Relaxed structures from a DFT study of these cases:
- Ag on Zr's site in ZrB2 (P6/mmm)
- Ag on B's site in ZrB2 (P6/mmm)
- interstitial Ag in ZrB2 (P6/mmm)
- an added Ag atom in ZrB2 (P6/mmm)
- dissolved Ag in ZrB2 (P6/mmm)
- Ag migration by the interstitial mechanism in ZrB2 (P6/mmm)
- Ag migration by the vacancy mechanism in ZrB2 (P6/mmm)

They can include metastable forms and reference structures, such as a clean host or a free molecule. Learned potentials proposed many of the starting structures, and made any amorphous part.

The perfect supercell (128 B and 64 Zr atoms), relaxed in r2SCAN:
192
Lattice="6.3352 -10.9729 0 -12.6704 0 0 0 0 -14.2039" pbc="T T T"
B -4.754 -10.056 -12.43
B -1.587 -10.056 -12.43
B 1.581 -10.056 -12.43
B 4.749 -10.056 -12.43
B -6.337 -9.142 -12.43
B -3.169 -9.142 -12.43
B -0.002 -9.142 -12.43
B 3.166 -9.142 -12.43
B -6.338 -7.313 -12.43
B -3.17 -7.313 -12.43
B -0.003 -7.313 -12.43
B 3.165 -7.313 -12.43
B -7.921 -6.399 -12.43
B -4.753 -6.399 -12.43
B -1.585 -6.399 -12.43
B 1.582 -6.399 -12.43
B -7.922 -4.569 -12.43
B -4.754 -4.569 -12.43
B -1.587 -4.569 -12.43
B 1.581 -4.569 -12.43
B -9.504 -3.656 -12.43
B -6.337 -3.656 -12.43
B -3.169 -3.656 -12.43
B -0.002 -3.656 -12.43
B -9.506 -1.826 -12.43
B -6.338 -1.826 -12.43
B -3.17 -1.826 -12.43
B -0.003 -1.826 -12.43
B -11.088 -0.913 -12.43
B -7.92 -0.913 -12.43
B -4.753 -0.913 -12.43
B -1.585 -0.913 -12.43
Zr -3.17 -10.971 -10.654
Zr -0.002 -10.971 -10.654
Zr 3.165 -10.971 -10.654
Zr 6.333 -10.971 -10.654
Zr -4.754 -8.227 -10.654
Zr -1.586 -8.227 -10.654
Zr 1.582 -8.227 -10.654
Zr 4.749 -8.227 -10.654
Zr -6.337 -5.484 -10.654
Zr -3.17 -5.484 -10.654
Zr -0.002 -5.484 -10.654
Zr 3.165 -5.484 -10.654
Zr -7.921 -2.741 -10.654
Zr -4.754 -2.741 -10.654
Zr -1.586 -2.741 -10.654
Zr 1.582 -2.741 -10.654
B -4.754 -10.056 -8.879
B -1.587 -10.056 -8.879
B 1.581 -10.056 -8.879
B 4.749 -10.056 -8.879
B -6.337 -9.142 -8.879
B -3.169 -9.142 -8.879
B -0.001 -9.142 -8.879
B 3.166 -9.142 -8.879
B -6.338 -7.313 -8.879
B -3.17 -7.313 -8.879
B -0.003 -7.313 -8.879
B 3.165 -7.313 -8.879
B -7.921 -6.399 -8.879
B -4.753 -6.399 -8.879
B -1.585 -6.399 -8.879
B 1.582 -6.399 -8.879
B -7.922 -4.569 -8.879
B -4.754 -4.569 -8.879
B -1.587 -4.569 -8.879
B 1.581 -4.569 -8.879
B -9.504 -3.656 -8.879
B -6.337 -3.656 -8.879
B -3.169 -3.656 -8.879
B -0.002 -3.656 -8.879
B -9.506 -1.826 -8.879
B -6.338 -1.826 -8.879
B -3.17 -1.826 -8.879
B -0.003 -1.826 -8.879
B -11.088 -0.913 -8.879
B -7.921 -0.913 -8.879
B -4.753 -0.913 -8.879
B -1.585 -0.913 -8.879
Zr -3.17 -10.971 -7.103
Zr -0.002 -10.971 -7.103
Zr 3.165 -10.971 -7.103
Zr 6.333 -10.971 -7.103
Zr -4.754 -8.227 -7.103
Zr -1.586 -8.227 -7.103
Zr 1.582 -8.227 -7.103
Zr 4.749 -8.227 -7.103
Zr -6.337 -5.484 -7.103
Zr -3.17 -5.484 -7.103
Zr -0.002 -5.484 -7.103
Zr 3.165 -5.484 -7.103
Zr -7.921 -2.741 -7.103
Zr -4.754 -2.741 -7.103
Zr -1.586 -2.741 -7.103
Zr 1.582 -2.741 -7.103
B -4.754 -10.056 -5.328
B -1.587 -10.056 -5.328
B 1.581 -10.056 -5.328
B 4.749 -10.056 -5.328
B -6.337 -9.142 -5.328
B -3.169 -9.142 -5.328
B -0.002 -9.142 -5.328
B 3.166 -9.142 -5.328
B -6.338 -7.313 -5.328
B -3.17 -7.313 -5.328
B -0.003 -7.313 -5.328
B 3.165 -7.313 -5.328
B -7.921 -6.399 -5.328
B -4.753 -6.399 -5.328
B -1.585 -6.399 -5.328
B 1.582 -6.399 -5.328
B -7.922 -4.569 -5.328
B -4.754 -4.569 -5.328
B -1.587 -4.569 -5.328
B 1.581 -4.569 -5.328
B -9.504 -3.656 -5.328
B -6.337 -3.656 -5.328
B -3.169 -3.656 -5.328
B -0.002 -3.656 -5.328
B -9.506 -1.826 -5.328
B -6.338 -1.826 -5.328
B -3.17 -1.826 -5.328
B -0.003 -1.826 -5.328
B -11.088 -0.913 -5.328
B -7.921 -0.913 -5.328
B -4.753 -0.913 -5.328
B -1.585 -0.913 -5.328
Zr -3.17 -10.971 -3.552
Zr -0.002 -10.971 -3.552
Zr 3.166 -10.971 -3.552
Zr 6.333 -10.971 -3.552
Zr -4.754 -8.227 -3.552
Zr -1.586 -8.227 -3.552
Zr 1.582 -8.227 -3.552
Zr 4.749 -8.227 -3.552
Zr -6.337 -5.484 -3.552
Zr -3.17 -5.484 -3.552
Zr -0.002 -5.484 -3.552
Zr 3.165 -5.484 -3.552
Zr -7.921 -2.741 -3.552
Zr -4.754 -2.741 -3.552
Zr -1.586 -2.741 -3.552
Zr 1.582 -2.741 -3.552
B -4.754 -10.056 -1.777
B -1.587 -10.056 -1.777
B 1.581 -10.056 -1.777
B 4.749 -10.056 -1.777
B -6.337 -9.142 -1.777
B -3.169 -9.142 -1.777
B -0.001 -9.142 -1.777
B 3.166 -9.142 -1.777
B -6.338 -7.313 -1.777
B -3.17 -7.313 -1.777
B -0.003 -7.313 -1.777
B 3.165 -7.313 -1.777
B -7.921 -6.399 -1.777
B -4.753 -6.399 -1.777
B -1.585 -6.399 -1.777
B 1.582 -6.399 -1.777
B -7.922 -4.569 -1.777
B -4.754 -4.569 -1.777
B -1.587 -4.569 -1.777
B 1.581 -4.569 -1.777
B -9.504 -3.656 -1.777
B -6.337 -3.656 -1.777
B -3.169 -3.656 -1.777
B -0.002 -3.656 -1.777
B -9.506 -1.826 -1.777
B -6.338 -1.826 -1.777
B -3.17 -1.826 -1.777
B -0.003 -1.826 -1.777
B -11.088 -0.913 -1.777
B -7.92 -0.913 -1.777
B -4.753 -0.913 -1.777
B -1.585 -0.913 -1.777
Zr -3.17 -10.971 -0.001
Zr -0.002 -10.971 -0.001
Zr 3.165 -10.971 -0.001
Zr 6.333 -10.971 -0.001
Zr -4.754 -8.227 -0.001
Zr -1.586 -8.227 -0.001
Zr 1.582 -8.227 -0.001
Zr 4.749 -8.227 -0.001
Zr -6.337 -5.484 -0.001
Zr -3.17 -5.484 -0.001
Zr -0.002 -5.484 -0.001
Zr 3.165 -5.484 -0.001
Zr -7.921 -2.741 -0.001
Zr -4.754 -2.741 -0.001
Zr -1.586 -2.741 -0.001
Zr 1.582 -2.741 -0.001
